Computed values

1. cubic Fe (iron) (space group Fm3̄m), nickel at a substitutional site, substituted fraction x = 1/27: DFT-LDA (remark: doubtful) electronic density of states near the Fermi level (within about 0.4 eV) 1.609 states/eV per atom
2. (110)-oriented tetragonal TiCrN₂ surface (space group P4/mmm), thickness t = 8.3 Å: DFT-LDA magnetic moment per atom 0.6 Bohr magnetons per atom